First-principles data

r²SCAN gives sodium tetrahydroxocuprate (Na2Cu(OH)4) (Pna21, no. 33) a B/G ratio of 1.57, a longitudinal wave speed c$_L$ of 5.02 km s⁻¹, a shear wave velocity of 2.95 km s⁻¹, a mean sound velocity v$_m$ of 3.27 km s⁻¹, a θ$_D$ of 467 K and a minimum lattice contribution to the thermal conductivity of 1.4 W m⁻¹ K⁻¹.